| Formula | Symmetry | System | measured | Functional | Remark | Result |
|---|---|---|---|---|---|---|
| HoFe2Sn2 | I4/mmm, No. 139 | at the lattice parameters of HoRu2Sn2 | - | GGA-PBEsol | - | mean distance to the nearest neighbour 2.734 Å; mean distance from the Fe site to its 4 nearest neighbours 2.552 Å |
| PdZnAl6 | Pmmm, No. 47 | - | - | GGA-PBEsol | - | volume 15 Å³/atom |
| YScB2O6 | R-3 | +3% biaxial strain in the (0001) plane, other dimensions held | - | r²SCAN | - | hole mass (harmonic mean over directions) 1.820 m_e; energy relative to the unstrained cell 22.90 meV/atom; mean in-plane stress, positive in tension 11.54 GPa |
| GeSi3C6 | Cm | +2% biaxial strain in the (001) plane, other dimensions held | - | GGA-PBE | - | mean distance to the nearest neighbour 1.740 Å; shortest distance from Ge to its first shell of neighbours 2.274 Å; longest distance from Ge to its first shell of neighbours 2.450 Å |
| monoclinic InSe | C2/m | - | InSe (rhombohedral, R3m): smallest direct gap = 1.35 eV | rev-vdW-DF2 | - | calculated smallest direct gap 1.018 eV |
| AuAlMn3O8 | Cm | - | - | SevenNet-0 (machine-learned potential) | doubtful: it relaxed to a cell whose proportions differ from the given one's by over 8%; without LO-TO splitting | top optical phonon 664 cm-1 |
| Ga4AlAs5 | Imm2, No. 44 | under uniaxial strain of -2.25% in the [100] direction | Al0.2Ga0.8As (alloy, F-43m): band gap = 1.7 eV (film, host layers of quantum well solar cell) | r²SCAN | - | calculated smallest direct gap 1.094 eV |
| Hf8CN3 | C222, No. 21 | pressurized to 4 GPa | - | PW91 | - | density of states within about 0.4 eV of the Fermi level 0.407 states/eV per atom |
| TaMoS4 | P-6m2 | +3% biaxial strain in the (0001) plane, other dimensions held | - | PBE+D3(BJ) | - | density of states within about 0.2 eV of the Fermi level 0.408 states/eV per atom; energy relative to the unstrained cell 25.54 meV/atom; mean in-plane stress, positive in tension 7.369 GPa |
| Hf4MoTa5Si6 | P3, No. 143 | - | - | PET-OMAD-S (machine-learned potential) | without LO-TO splitting | top optical phonon 409 cm-1 |
| Ta2Mo3Co3 | Amm2, No. 38 | pressurized to 2.5 GPa | - | GGA-PBE | - | lattice constant a 4.369 Å; lattice constant b 5.201 Å; lattice constant c 10.13 Å; density 11.92 g/cm³; mean distance to the nearest neighbour 2.575 Å; shortest distance from Co to its first shell of neighbours 2.569 Å |
| cristobalite-type BPO4 | - | at the lattice parameters of BAsO4 | - | GGA-PBEsol | - | static permittivity 5 |